Crystal & Case & Theory & Remark & Gibbs energy of the product complex relative to the separated reactants (25 °C) [kJ/mol] \\
\hline
reaction of OH⁻ with the cyclic Si(OH)$_2$O(SiH$_2$O) cluster in water (strained SiO$_2$ model, breaking the Si–O bond of Si(OH)$_2$-O) & 3 added explicit waters, c(etchant) = 1 mol/L, along the associative path & DLPNO-CCSD(T)/CBS//B3LYP-D4 plus ωB97M-V/SMD solvation & this method missed its lab check & -116.4 \\
aqueous SiF$_3$-OSi(OH)$_2$F + HF + H$_3$O⁺ reaction (Si–O cleavage, SiO$_2$ cluster model) & associative route in 1 M pre-associated etchant with 3 extra explicit solvent waters & ωB97M-V/SMD//B3LYP-D4 & this method missed its lab check & 29.9 \\
the aqueous cleavage of the In-O bond of In(OH)2(H2O)-OIn(OH)2(H2O) (a cluster model of In2O3) by H2PO4⁻ & 3 further explicit waters, etchant at 1 mol/L, a path on which the metal first binds the new group & LC-ωPBE-D3(BJ)/SMD//B3LYP-D4 & this method missed its lab check; includes the metal's uptake of water; the metal may hold too few waters; forms with a further bridge, which can be much lower, were left out & -53.6 \\
aqueous cleavage of the Hf-O bond of Hf(OH)3-OZr(OH)3 (a cluster model of doped or mixed HfO2) by F⁻ & with 3 extra explicit water molecules and 1 M etchant, route where the new group first attaches to the metal & r2SCAN-D4/SMD//B3LYP-D4 & this method missed its lab check; includes the metal's uptake of water; the metal may hold too few waters; forms with a further bridge, which can be much lower, were left out & -73.2 \\